Task: estimate the DFT (PBEsol) result for Ni2Pd2SiGe3 (Pm) (2 + 2 superlattice).
Answer: V/N 14.2 Å³ per atom

Q: What does MACE-MPA-0 (machine-learned potential) give for InAlO3 (P63/mmc)?
A: The V/N is 11.2 Å³ per atom.

Task: estimate the SevenNet-0 (machine-learned potential) result for ordered Ta0.5Nb0.5As0.5P0.5 (Cm) (1/1 SL).
Answer: V/N 17.0 Å³ per atom

Q: What does SevenNet-l3i5 (machine-learned potential) give for ordered InAl0.5Ga0.5O3 (R3) (1/1 SL)?
A: The V/N is 11.0 Å³ per atom.

Task: estimate the PET-OMAD-S (machine-learned potential) result for ZrSnS3Te (P1) (1/1 SL).
Answer: V/N 30.1 Å³ per atom

Task: estimate the PET-OMat-S (machine-learned potential) result for zinc-blende Si0.5Ge0.5 (F-43m) (1/1 SL).
Answer: V/N 22.0 Å³ per atom

Q: What does r2SCAN meta-GGA give for TiNbTa2Si8 (C222) (1 + 1 superlattice)?
A: The V/N is 14.4 Å³ per atom.

Q: What does r2SCAN meta-GGA give for 3R-ScAgO2?
A: The V/N is 13.9 Å³ per atom.

Task: estimate the DFT (PBEsol) result for ordered Al0.5Ga0.5N (P3m1) (4/4 SL).
Answer: V/N 10.9 Å³ per atom

Q: What does DFT (PBE) give for PdFePtNi (Pmmm)?
A: The V/N is 13.6 Å³ per atom.

Q: What does MACE-MPA-0 (machine-learned potential) give for ordered Mg0.5Zn0.5S0.25Se0.25Te0.5 (P4mm) (1/1 SL)?
A: The V/N is 22.8 Å³ per atom.

Task: estimate the DFT (PBEsol) result for RuCoZnSi (F-43m).
Answer: V/N 11.8 Å³ per atom

Q: What does DFT (PBE) give for NiRuGeSi (P1) (2 + 2 superlattice)?
A: The V/N is 13.1 Å³ per atom.

Q: What does DFT-LDA give for Hf3Ta3Ti2 (Pmma) (2 + 2 superlattice)?
A: The V/N is 18.0 Å³ per atom.

Q: What does DFT (PBE) give for BaNi2P2 (I4/mmm)?
A: The V/N is 18.7 Å³ per atom.

Q: What does DFT (PBEsol) give for Y3SiGeF (P-4m2) (2/2 SL)?
A: The V/N is 22.9 Å³ per atom.

Q: What does DFT (PBE) give for As2FeGaO6 (R3m) (remark: not the ground state)?
A: The V/N is 13.4 Å³ per atom.

Q: What does revTPSS give for Pb4GeCSn2 (P-4m2) (1/1 SL)?
A: The V/N is 31.6 Å³ per atom.

Task: estimate the DFT (PBE) result for ordered MgSe0.5S0.5 (P4/nmm) (4/4 SL).
Answer: V/N 19.9 Å³ per atom

Q: What does DFT (PBEsol) give for ordered NbAs0.5P0.5 (Pmn21) (2/2 SL)?
A: The V/N is 16.3 Å³ per atom.

Q: What does DFT (PBEsol) give for NaLiMgGeO4 (C2/m) (2/2 SL)?
A: The V/N is 9.7 Å³ per atom.

Task: estimate the SevenNet-0+D3(BJ) (machine-learned potential) result for ordered Mg0.5Hg0.5Te (P3m1).
Answer: V/N 34.1 Å³ per atom

Q: What does GFN1-xTB (tight binding) give for ordered WS1.5Se0.5 (P3m1)?
A: The V/N is 17.4 Å³ per atom.

Q: What does DFT-LDA give for HfTiCN (P3m1) (3/3 SL)?
A: The V/N is 10.5 Å³ per atom.